Computed values

We ran GGA-PBEsol on the (010) face of Y3RhNi (space group P21/m) (film thickness 11.8 Å) and found that its surface energy per unit area is 1.28 J m⁻².

We ran HSE on the (100) surface of Zr5FePt2 (space group Pbam) (10.7 Å film) (remark: doubtful: it includes the strain energy of another functional's geometry) and found that its surface energy per unit area is 1.55 J m⁻².

When the (110) face of gallium orthoniobate (GaNbO4) (space group Pnc2) (film thickness 8.5 Å) is calculated with LAK (remark: doubtful: it includes the strain energy of another functional's geometry), the surface energy per unit area is 1.33 J m⁻².

When the (100) face of ZnIn2GeN4 (space group I-42m) (film thickness 11.9 Å) is calculated with HSE (remark: doubtful: it includes the strain energy of another functional's geometry), the surface energy per unit area is 2.57 J m⁻².

We ran r2SCAN+SOC on the (11-20) surface of Ba3SnN (space group P63/mmc) (7.6 Å film) (remark: doubtful: it includes the strain energy of another functional's geometry) and found that its surface energy per unit area is 0.49 J m⁻².

We ran SevenNet-l3i5 (machine-learned potential) on the (11-20) face of Co2NiAl4 (space group R3m) (film thickness 5.4 Å) and found that its surface energy per unit area is 1.79 J m⁻².

When the (110) face of MgPb4S4Se (space group C2/m) (film thickness 11.6 Å) is calculated with GGA-PBEsol, the surface energy per unit area is 0.47 J m⁻².

We ran r²SCAN on the (11-20) face of TiSiC2 (space group P3m1) (film thickness 4.9 Å) and found that its surface energy per unit area is 2.21 J m⁻².

When the (10-10) surface of Y2RhGa3 (space group P63/mmc) (9.4 Å film) is calculated with vdW-DF-C09 (remark: doubtful: it includes the strain energy of another functional's geometry), the surface energy per unit area is 1.44 J m⁻².

When the (100) surface of Sc4CP2 (space group Pbam) (12.9 Å film) is calculated with MACE-MPA-0 (machine-learned potential), the surface energy per unit area is 1.55 J m⁻².

When the (11-20) face of Ta2NbVN4 (space group P-6m2) (film thickness 5.8 Å) is calculated with SevenNet-0 (machine-learned potential), the surface energy per unit area is 1.85 J m⁻².

When the (11-20) surface of Ba2MgAu (space group R3m) (9.5 Å film) is calculated with SCAN+rVV10 (remark: doubtful: it includes the strain energy of another functional's geometry), the surface energy per unit area is 0.52 J m⁻².

When the (101) face of WPt3Cu2 (space group P4/mmm) (film thickness 5.4 Å) is calculated with GGA-PBEsol, the surface energy per unit area is 2.21 J m⁻².

When the (101) surface of BaMg2Bi2 (space group I4/mmm) (17.6 Å film) is calculated with revTPSS (remark: doubtful: it includes the strain energy of another functional's geometry), the surface energy per unit area is 0.51 J m⁻².

When the (110) face of Mg4GaSn5 (space group P4/mmm) (film thickness 4.7 Å) is calculated with DFT-LDA (remark: doubtful: it includes the strain energy of another functional's geometry), the surface energy per unit area is 0.60 J m⁻².

When the (110) face of neptunium diantimonide (NpSb2) (space group Cmce) (film thickness 8.6 Å) is calculated with SevenNet-l3i5 (machine-learned potential), the surface energy per unit area is 0.45 J m⁻².

We ran GGA-PBEsol on the (100) face of Ca2Pd2Ag (space group Immm) (film thickness 4.5 Å) and found that its surface energy per unit area is 1.05 J m⁻².

We ran MEAM (force field) on the (0001) face of VPd3 (space group P63/mmc) (film thickness 4.4 Å) and found that its surface energy per unit area is 1.76 J m⁻².

We ran r²SCAN on the (100) surface of Zr2AuGe2 (space group P4/mbm) (6.8 Å film) and found that its surface energy per unit area is 1.61 J m⁻².

We ran DFT-LDA on the (110) face of AuNiSb (space group F-43m) (film thickness 4.2 Å) (remark: doubtful: it includes the strain energy of another functional's geometry) and found that its surface energy per unit area is 1.17 J m⁻².

We ran PET-OMat-S+D3(BJ) (machine-learned potential) on the (11-20) face of KCuTe (space group P63/mmc) (film thickness 11.0 Å) and found that its surface energy per unit area is 0.55 J m⁻².

When the (010) face of La2PtGa (space group P21/m) (film thickness 13.0 Å) is calculated with r2SCAN+SOC (remark: doubtful: it includes the strain energy of another functional's geometry), the surface energy per unit area is 0.97 J m⁻².

When the (001) face of ScPdAg (space group Cmcm) (film thickness 10.7 Å) is calculated with vdW-DF-cx, the surface energy per unit area is 1.72 J m⁻².

When the (10-10) face of C14 Mg2Er (film thickness 5.3 Å) is calculated with GGA-PBEsol, the surface energy per unit area is 0.81 J m⁻².

We ran GGA-PBEsol on the (11-20) face of Cd3S2Te (space group P3m1) (film thickness 6.4 Å) and found that its surface energy per unit area is 0.33 J m⁻².

We ran GGA-PBEsol on the (001) face of V2MoGe6 (space group C222) (film thickness 19.7 Å) and found that its surface energy per unit area is 1.64 J m⁻².

We ran r²SCAN on the (001) face of KInGe2O6 (space group C2/c) (film thickness 10.9 Å) and found that its surface energy per unit area is 1.08 J m⁻².

When the (11-20) face of MgAgCl3 (space group R-3) (film thickness 13.0 Å) is calculated with HISS (remark: doubtful: it includes the strain energy of another functional's geometry), the surface energy per unit area is 0.22 J m⁻².

We ran GGA-PBEsol on the (100) surface of In2Ga3As4Sb (space group I-4m2) (4.2 Å film) and found that its surface energy per unit area is 0.47 J m⁻².

We ran MACE-MPA-0+D3(BJ) (machine-learned potential) on the (100) face of KAgSe (space group P4/nmm) (film thickness 4.4 Å) and found that its surface energy per unit area is 0.54 J m⁻².

We ran r2SCAN+SOC on the (11-20) face of Zr2GaC (space group R3m) (film thickness 8.2 Å) (remark: doubtful: it includes the strain energy of another functional's geometry) and found that its surface energy per unit area is 1.90 J m⁻².

We ran r²SCAN on the (110) face of Mn2FeGa (space group F-43m) (film thickness 4.0 Å) (remark: doubtful: it includes the strain energy of another functional's geometry) and found that its surface energy per unit area is 1.46 J m⁻².